First-principles data

At the r2SCAN meta-GGA level, an In atom (bonded to 5 O at 2.05 to 2.24 Å) in low-density non-crystalline InGaZnO4 (mass density 4.75 g/cm³) (defect-free, melt-quenched sample 5) (remark: such values missed their lab check, which had only other elements; a learned potential made the glass; the sign means little, as η is near 1) shows a quadrupole coupling C_Q of ¹¹⁵In of 231 MHz and a field-gradient asymmetry η of 0.94.

At the r2SCAN meta-GGA level, an In atom (bonded to 5 O; 3.16 Å from the defect) at interstitial H (charge -1; as H on metal; nearest metals In at 1.8 Å, In at 1.9 Å, In at 3.2 Å, In at 3.3 Å and In at 3.4 Å) in amorphous In2O3 (remark: such values missed their lab check, which had only other elements; a learned potential made the glass; usually not the lowest form at this charge; includes a lasting rearrangement of the glass) shows a quadrupole coupling C_Q of ¹¹⁵In of 250 MHz and a field-gradient asymmetry η of 0.74.